Computed values

crystal & system & method & remark & log rate (base 10, s⁻¹ per free site) with the gas at 1 Torr as the initial state, at 100 °C & log rate (base 10, s⁻¹ per free site) with the gas at 1 Torr as the initial state, at 200 °C & log rate (base 10, s⁻¹ per free site) with the gas at 1 Torr as the initial state, at 300 °C & log rate (base 10, s⁻¹ per free site) with the gas at 1 Torr as the initial state, at 400 °C \\
\hline
α-cristobalite SiO$_2$(101) surface with a single-silanol density of 4.9 nm⁻² & reaction O-Zr(NMe2)3* + NH2 → O-Zr(NMe2)2(NMeCH2)* + NH3 (hydrogen abstraction by a radical; following O-H* + Zr(NMe2)4 → O-Zr(NMe2)3* + HNMe2; the grafted Zr is bonded to one O and one OH of the surface), 1.63 nm² slab cell & transition-state theory on HSE06-D3(BJ)//r²SCAN+rVV10 & not checked against measurements; a lower path may exist; depends on whether the radical takes a hydrogen bond; the starting surface has a lower form & 3.8 & 3.8 & 3.8 & 3.8 \\